DD-r2SCAN gives a Fe-on-Hf substitution in monoclinic HfO2 (space group P21/c, #14) (N↑ − N↓ equivalent to 5 μB at q = +1 and 4 μB at q = 0) (remark: the spin is unsure; a lower electronic state was found; from an extrapolated curve; such values missed their lab check) an E_rel (q = +1, from the q = 0 geometry) of 1.26 eV and a S (q = +1, from the q = 0 geometry) of 39.